DFT results

crystal, case, functional, remark, lattice constant a [Å]
"Be+Ge co-substituted GaN in the zinc blende structure (cation site fractions: Be 25%, Ge 25%)", "stress-free, one quasi-random Ga24Be12Ge12N48 cell", PBEsol, not checked against measurements, 4.357